First-principles data

| crystal | space group | case | method | QTAIM atomic charge of O in the ground state [e] | O Bader charge variation ΔQ with respect to the perfect lattice [e] |
|---|---|---|---|---|---|
| monoclinic HfO2 | P21/c | La on Hf's site next to interstitial H, charge -2, atom: O with 2 Hf at 1.98 to 2.08 Å, 1 La at 2.28 Å and 1 O at 2.42 Å, 2.3 Å from the defect | r²SCAN | -1.28 | 0.01 |